Computed values

Crystal & Symmetry & Functional & Result \\
\hline
Cd$_4$CaF$_{10}$ & I4/mmm & r2SCAN meta-GGA & mean electron mass 0.50 m_e \\
MnNdSi$_2$ & Cmcm & r2SCAN meta-GGA & plasma frequency 1.81 eV; rms Fermi velocity 2.76 ×10⁵ m/s; resistivity times mean free path 44.5 ×10⁻¹⁶ Ω m²; lowest plasma frequency 1.52 eV; highest plasma frequency 2.07 eV; resistivity times mean free path along best axis 34.1 ×10⁻¹⁶ Ω m² \\
LaMgGa2Al2 & P-3m1 & r2SCAN meta-GGA & mean Bader charge (La) 1.33 e; mean Bader charge (Mg) 1.52 e; mean Bader charge (Ga) -1.78 e; mean Bader charge (Al) 0.36 e \\
Sn$_4$Cu$_4$Dy$_3$ & Immm & r2SCAN meta-GGA & states at Fermi level with spin-orbit coupling 0.19 per eV per atom \\
BaGeSe$_3$ & Cmce & r²SCAN+rVV10 & volume 28.9 Å³/atom \\
Ga$_2$RaSb$_2$O$_7$ & R32 & r²SCAN + spin-orbit coupling & valence spin splitting 3 meV; valence spin splitting coefficient α 0.07 eV Å; conduction spin splitting 10 meV \\
Pt$_3$CuNa$_4$O$_8$ & C2/m & r2SCAN meta-GGA & net moment 0.00 μB/atom \\
CaSn3(P2O7)2 & P21/c & r2SCAN meta-GGA & electrons per atom (filled shells, Sn 5s) 1.6; band centre from the valence band top (filled shells, Sn 5s) -4.32 eV; electrons per atom (filled shells, Sn 5p) 1.1; band centre from the valence band top (filled shells, Sn 5p) -4.39 eV; electrons per atom (filled shells, P 3p) 1.1; band centre from the valence band top (filled shells, P 3p) -6.60 eV \\
AuAgRhSc & Pmmm & r2SCAN meta-GGA & resistivity times mean free path along worst axis 40.2 ×10⁻¹⁶ Ω m² \\
Al$_2$ZnY$_4$Li & R-3m & r2SCAN meta-GGA & resistivity times mean free path along worst axis 24.1 ×10⁻¹⁶ Ω m² \\
BiPr$_2$Rb$_3$S$_6$ & C2/m & r²SCAN+rVV10 & mean Bader charge (Rb) 0.80 e; mean Bader charge (Pr) 1.97 e; mean Bader charge (Bi) 1.38 e; mean Bader charge (S) -1.29 e \\
SnBiRbS$_3$ & P2$_1$/m & r²SCAN+rVV10 & volume 29.3 Å³/atom \\
Sn$_2$ZnSc & P4/mmm & r2SCAN meta-GGA & volume 21.2 Å³/atom \\
ilmenite-type ZnSiO3 & R-3 & HSE06 hybrid DFT & computed band gap 5.96 eV \\
AmRb$_3$P$_2$S$_8$ & P2$_1$ & r²SCAN+rVV10 & mean Bader basin volume (Rb) 27.6 Å³; mean Bader basin volume (Am) 20.0 Å³; mean Bader basin volume (P) 9.8 Å³; mean Bader basin volume (S) 30.9 Å³ \\
In$_4$Pd$_2$LaCa & Amm2 & r2SCAN meta-GGA & nearest neighbours (Pd–In) 2.76 Å; nearest neighbours (Ca–Pd) 2.96 Å; nearest neighbours (La–Pd) 2.96 Å \\
C$_9$H$_8$N$_2$ & Pc & HSE06 hybrid DFT & computed band gap 4.04 eV \\
TlNa$_3$K$_2$O$_4$ & Pnnm & HSE06 hybrid DFT & computed band gap 2.75 eV \\
Zr$_8$C$_2$O & C2/m & r2SCAN meta-GGA & plasma frequency 2.39 eV; rms Fermi velocity 2.96 ×10⁵ m/s; resistivity times mean free path 26.9 ×10⁻¹⁶ Ω m²; lowest plasma frequency 1.98 eV; highest plasma frequency 2.69 eV; resistivity times mean free path along best axis 22.7 ×10⁻¹⁶ Ω m² \\
InLaS$_3$ & Pnma & r2SCAN meta-GGA & mean Bader basin volume (La) 20.7 Å³; mean Bader basin volume (In) 14.8 Å³; mean Bader basin volume (S) 25.2 Å³ \\
NaAlGe & P4/nmm & r2SCAN meta-GGA & bulk over shear modulus 1.57; longitudinal sound speed 4.91 km/s; transverse sound speed 2.88 km/s; mean sound speed 3.19 km/s; Debye temperature 344 K; minimum lattice thermal conductivity 0.78 W/(m K) \\
Sr9Sb3N2 & P-3m1 & r²SCAN+rVV10 & wavelength (dip in reflectance) 690 nm; reflectance (dip in reflectance) 13 % \\
PdMnSi & Pnma & r2SCAN meta-GGA & electrons per atom (filled shells, Mn 3d) 5.7; band centre from the Fermi level (filled shells, Mn 3d) -2.97 eV; electrons per atom (filled shells, Pd 4d) 9.3; band centre from the Fermi level (filled shells, Pd 4d) -4.51 eV; electrons per atom (filled shells, Si 3p) 3.2; band centre from the Fermi level (filled shells, Si 3p) -4.15 eV \\
SnNiHo & P-62m & r2SCAN meta-GGA & interband ε2 (0.5 eV) 13; interband ε2 (0.75 eV) 8.6; interband ε2 (1 eV) 22; interband ε2 (1.25 eV) 41; interband ε2 (1.5 eV) 36; interband ε2 (2 eV) 23 \\
Zr$_6$C$_5$ & C2/c & r2SCAN meta-GGA & colour CIELAB (L*) 72; colour CIELAB (a*) -1; colour CIELAB (b*) 0.00; colour CIELAB (C*) 1 \\
Al$_2$Pt$_3$Ca & P6/mmm & r2SCAN meta-GGA & volume 17.6 Å³/atom \\
BiMg2MnO6 & Cmcm & r²SCAN+U shifted to the HSE06 gap & refractive index at long wavelengths 2.01; electronic permittivity 4.05; refractive index at 589 nm 2.08; birefringence at long wavelengths 0.064; birefringence at 589 nm 0.076; Abbe number 20 \\
Pd$_2$RhYB & P4/mmm & r2SCAN meta-GGA & quadrupole coupling size (Pd) 148 MHz; highest NQR line (Pd) 43.3 MHz; field gradient Vzz (B) -0.29 ×10²¹ V/m²; field gradient's asymmetry (B) 0.00; quadrupole coupling size (B) 0.282 MHz; highest NQR line (B) 0.141 MHz \\
C$_{14}$H$_{12}$Cl$_2$Te$_2$ & C2/c & r²SCAN+rVV10 & energy above hull 191 meV/atom; cohesive energy 4.79 eV/atom; density 2.31 g/cm³; formation energy with spin-orbit coupling -0.006 eV/atom \\
Cd$_2$SrGe$_2$ & I4/mmm & r2SCAN meta-GGA & permittivity at 633 nm (ε1) 5.0; permittivity at 633 nm (ε2) 18 \\
Ag4Au3Zn & C2/m & r2SCAN meta-GGA & unscreened plasma energy of free electrons 7.97 eV; least unscreened plasma energy over polarisations 7.52 eV; plasmonic quality −ε1/ε2 at 633 nm 3.3; sunlight absorbed by an opaque piece 16 %; daylight through a 10 nm film 46 %; width of hyperbolic range 0.00 eV \\
GaAsO$_4$ (gallium orthoarsenate) & I-4 & r²SCAN + spin-orbit coupling & valence spin splitting 0.00 meV; conduction spin splitting 0.00 meV \\